{"formula": "ZrScBC2", "sg": "Cmcm", "xc": "LDA", "remark": "doubtful: it includes the strain energy of another functional's geometry", "formation energy per atom [eV atom⁻¹]": -0.69}
{"formula": "TaNb2C3 (001)", "sg": "I4/mmm", "case": "thickness t = 20.2 Å", "xc": "GGA-PBEsol", "calculated energy band gap [eV]": 0.00}